[transition-state theory on r2SCAN+rVV10] low-density a-SiO2, one Xe atom, at the bottleneck of one simulation cell, within a ring of 10 Si and 10 O, centered 2.04 Å from the nearest atom of the unperturbed glass, shortest contact Xe···O 2.93 Å (remark: not checked against measurements; the glass is a bond-switching model; may hold only below about 10^4 Pa; uncertain by an order of magnitude or more; a real film may be far more permeable): log10 of that cell's dilute-gas permeability in mol/(m s Pa) at 25 °C = -41.6
[transition-state theory on r2SCAN+rVV10] organosilicate glass (SiCOH) with two methyl groups to three Si (modelled as Si27C18O45H54), one He atom (remark: not checked against measurements; the glass is a bond-switching model; uncertain by an order of magnitude or more; a real film may be far more permeable; in some cells the gas only turns or shifts at the saddle, or a lower path may be missing, or what the saddle joins is unconfirmed, or the barrier is only a lower bound for its path): log10 of the permeation coefficient in mol/(m·s·Pa) (low-pressure limit, 25 °C, median of 5 cells) = -14.3, log10 of the permeation coefficient in mol/(m·s·Pa) (low-pressure limit, 200 °C, median of 5 cells) = -13.7, log10 of the permeation coefficient in mol/(m·s·Pa) (low-pressure limit, 400 °C, median of 5 cells) = -13.3